Simulation summary

r2SCAN+rVV10 predicts that CdI₂Cl₈ in C2/c has a mean Bader basin volume V_Bader of Cd of 16.1 Å³, a mean Bader basin volume V_Bader of I of 25.9 Å³ and a mean Bader basin volume V_Bader of Cl of 30.6 Å³.
r2SCAN+rVV10 predicts that C₁₅H₁₁BrO₂S in P1̄ has an elastic stiffness constant C11 of 17.0 GPa, an elastic stiffness constant C12 of 12.6 GPa, an elastic stiffness constant C13 of 7.8 GPa, an elastic stiffness constant C22 of 16.6 GPa, an elastic stiffness constant C23 of 8.7 GPa and an elastic stiffness constant C33 of 30.1 GPa.
DFT-HSE06 gives Ta₂MnZn₂O₈ in C2/c a maximum absolute local magnetic moment on Mn (atomic-sphere integration) of 4.25 Bohr magnetons.
DFT-r2SCAN predicts that AlGa₃Sr₂ in P6̄m2 has a mean Bader basin volume V_Bader of Sr of 21.1 Å³, a mean Bader basin volume V_Bader of Ga of 31.7 Å³ and a mean Bader basin volume V_Bader of Al of 20.1 Å³.
DFT-r2SCAN predicts that Ga₂InPt in Cmcm has an elastic stiffness constant C44 of 48.7 GPa, an elastic stiffness constant C55 of 67.6 GPa and an elastic stiffness constant C66 of 25.9 GPa.
DFT-r2SCAN predicts that Au₃Ca₇ in Pbca has a Ca 3d contribution to N(EF) in states per eV per Ca atom of 0.50 and an Au 5d contribution to N(EF) in states per eV per Au atom of 0.034.
DFT-r2SCAN predicts that MgPd2In in Cmcm has a (ρλ)_max (worst transport axis) of 10.7 ×10⁻¹⁶ Ω m².
r2SCAN+rVV10 gives CdCN₃H₆Br₃ in C2/c an elastic stiffness constant C46 of -3.1 GPa.